Y₄AsBi₃ (Cmmm) by r²SCAN -> density of states N(E) averaged over approximately EF ± 0.4 eV 0.134 states/eV per atom, highest zone-center phonon frequency of the computed cell 188.7 cm-1
BaNi₄O₈ (barium nickel oxide) (R3̄m) by r2SCAN-L -> density of states N(E) averaged over approximately EF ± 0.4 eV 0.524 states/eV per atom, electron spin polarization in an energy window around EF 48.33 %, largest local magnetic moment (spin contribution) 1.304 Bohr magnetons
Ba₃Lu₂O₇ (barium lutetium oxide) (I4/mmm), -1% (110) biaxial strain by r²SCAN -> density of states N(E) averaged over approximately EF ± 0.4 eV 0.827 states/eV per atom, strain energy 1.936 meV atom⁻¹, mean in-plane normal stress in the tension-positive convention -2.001 GPa
intermetallic TiCu₂Pd (P4/mmm) by WC -> density of states N(E) averaged over approximately EF ± 0.4 eV 1.307 states/eV per atom, electron spin polarization in an energy window around EF 20.83 %, largest local magnetic moment (spin contribution) 0.629 Bohr magnetons
AlInBSb₃ (Cm) by vdW-DF3-opt2 -> density of states N(E) averaged over approximately EF ± 0.4 eV 0.113 states/eV per atom
intermetallic Sc₂CoAl₈ (P4/mmm) by LDA -> density of states N(E) averaged over approximately EF ± 0.4 eV 0.330 states/eV per atom
Sc6SiGe2Se3 (C2/m) by r²SCAN -> density of states N(E) averaged over approximately EF ± 0.4 eV 0.214 states/eV per atom, highest zone-center phonon frequency of the computed cell 326.9 cm-1, ΔH_mix relative to Sc₂GeSe (R3̄m) and Sc₂SiSe (R3̄m) 0.007 meV atom⁻¹
Pt4PdAu (P2/m) by PBEsol -> density of states N(E) averaged over approximately EF ± 0.4 eV 1.341 states/eV per atom, highest zone-center phonon frequency of the computed cell 205.7 cm-1, ΔH_mix relative to Pt₂Pd (I4/mmm) and Pt₂Au (I4/mmm) -6.781 meV atom⁻¹
intermetallic CoRhFeGa (Pmmm) by PBEsol -> density of states N(E) averaged over approximately EF ± 0.4 eV 0.717 states/eV per atom, electron spin polarization in an energy window around EF -37.46 %, highest zone-center phonon frequency of the computed cell 307.3 cm-1, largest local magnetic moment (spin contribution) 2.931 Bohr magnetons, ΔH_mix relative to Co₂FeGa (P4/mmm) and Rh₂FeGa (P4/mmm) 33.08 meV atom⁻¹
Hf₆C₂O (P3̄1m) by HISS -> density of states N(E) averaged over approximately EF ± 0.4 eV 0.525 states/eV per atom
A15 Nb3Pt (Pm-3n) by SCAN+rVV10 -> density of states N(E) averaged over approximately EF ± 0.4 eV 1.017 states/eV per atom
Mn₃FeB₄ (manganese iron boride) (Pm) by r²SCAN -> density of states N(E) averaged over approximately EF ± 0.4 eV 0.348 states/eV per atom, electron spin polarization in an energy window around EF -2.77 %, largest local magnetic moment (spin contribution) 2.350 Bohr magnetons
intermetallic HfTa₃Ti₆Ir₂ (R3m) by r²SCAN -> density of states N(E) averaged over approximately EF ± 0.4 eV 0.848 states/eV per atom, highest zone-center phonon frequency of the computed cell 413.5 cm-1, ΔH_mix relative to Ta₂Ti₃Ir (R3̄m) and Hf₂Ti₃Ir (R3̄m) 2.110 meV atom⁻¹
Cr2AlC (C2/m) by MS-PBEl -> density of states N(E) averaged over approximately EF ± 0.4 eV 0.666 states/eV per atom, electron spin polarization in an energy window around EF -29.89 %, largest local magnetic moment (spin contribution) 0.904 Bohr magnetons
intermetallic Pt₂Ag₃Au₃ (Fmmm) by HSE12 -> density of states N(E) averaged over approximately EF ± 0.4 eV 0.233 states/eV per atom, highest zone-center phonon frequency of the computed cell 177.1 cm-1
YSc₃C₂ (yttrium scandium carbide) (R3̄m) by HSE06 -> density of states N(E) averaged over approximately EF ± 0.4 eV 0.419 states/eV per atom, G_Hill 52.25 GPa, Young's modulus (Voigt–Reuss–Hill average) 129.8 GPa, elastic tensor component C11 214.8 GPa, elastic tensor component C12 52.60 GPa, elastic tensor component C13 26.38 GPa
Ba₃FeBi₂O₉ (barium iron bismuth oxide) (P3̄m1), [112̄0]–[11̄00] shear strain: +4.5% by HISS -> density of states N(E) averaged over approximately EF ± 0.4 eV 0.058 states/eV per atom, electron spin polarization in an energy window around EF -37.64 %, largest local magnetic moment (spin contribution) 4.171 Bohr magnetons, strain energy 7.616 meV atom⁻¹, shear component of the stress tensor 3.729 GPa
intermetallic Y₂Zr₂Zn₃Cd (I4mm) by PBEsol -> density of states N(E) averaged over approximately EF ± 0.4 eV 0.808 states/eV per atom, G_Hill 33.77 GPa, Young's modulus (Voigt–Reuss–Hill average) 89.58 GPa, highest zone-center phonon frequency of the computed cell 203.5 cm-1, ΔH_mix relative to YZrZn₂ (P4/mmm) and YZrCd₂ (P4/mmm) 15.37 meV atom⁻¹, Poisson's ratio νH in the Hill approximation 0.327
SrGe₂P₂ (C2/m) by optB88-vdW -> density of states N(E) averaged over approximately EF ± 0.4 eV 0.083 states/eV per atom
Al₄Ga₂N₃As₃ (Cm), uniaxial [100] strain of +1.6%, laterally clamped by LDA -> density of states N(E) averaged over approximately EF ± 0.4 eV 0.093 states/eV per atom, strain energy 1.940 meV atom⁻¹, uniaxial stress (+ tensile, − compressive) 2.221 GPa
CdI2-type HfTe₂ by vdW-DF-cx -> density of states N(E) averaged over approximately EF ± 0.4 eV 0.293 states/eV per atom
intermetallic HfTi₂V₆Mn₃ (Immm), biaxially strained by -3.6% in the (001) plane, cell otherwise fixed by HSE06 -> density of states N(E) averaged over approximately EF ± 0.4 eV 0.612 states/eV per atom, strain energy 54.45 meV atom⁻¹, mean in-plane normal stress in the tension-positive convention -19.48 GPa
MgMoSe₄ (magnesium molybdenum selenide) (C2/c) by r²SCAN -> density of states N(E) averaged over approximately EF ± 0.4 eV 0.335 states/eV per atom
Ta₂Nb₃HfC₆ (tantalum niobium hafnium carbide) (P3m1), in the unit cell of Ta₂Nb₃VC₆ by r²SCAN -> density of states N(E) averaged over approximately EF ± 0.4 eV 0.296 states/eV per atom
intermetallic TaNbPt₄Al₆ (I4/mmm) by r2SCAN+rVV10 -> density of states N(E) averaged over approximately EF ± 0.4 eV 0.322 states/eV per atom
Cu4AlGaS6 (Cm), +1.2% biaxial strain in the (001) plane by MS-B86bl -> density of states N(E) averaged over approximately EF ± 0.4 eV 0.529 states/eV per atom
intermetallic Ta₅Pt (Cmmm) by rev-vdW-DF2 -> density of states N(E) averaged over approximately EF ± 0.4 eV 0.827 states/eV per atom
intermetallic Ir₃RhIn₄ (Im3̄m) by TM -> density of states N(E) averaged over approximately EF ± 0.4 eV 0.489 states/eV per atom
TaPt (Pmma) by r²SCAN -> density of states N(E) averaged over approximately EF ± 0.4 eV 0.721 states/eV per atom, highest zone-center phonon frequency of the computed cell 193.2 cm-1
Nb8AsP7 (Cmm2), +1.6% biaxial strain in the (010) plane by HSE06 -> density of states N(E) averaged over approximately EF ± 0.4 eV 0.140 states/eV per atom, strain energy 8.084 meV atom⁻¹, mean in-plane normal stress in the tension-positive convention 5.022 GPa
Nb₄Si₃GeTe₄ (I4̄2m) by r2SCAN+rVV10 -> density of states N(E) averaged over approximately EF ± 0.4 eV 0.448 states/eV per atom
CoNi₃Ga₄Ge₄ (cobalt nickel gallium germanide) (I4̄2m), uniaxial [110] strain of -3.6%, laterally clamped by LDA -> density of states N(E) averaged over approximately EF ± 0.4 eV 0.471 states/eV per atom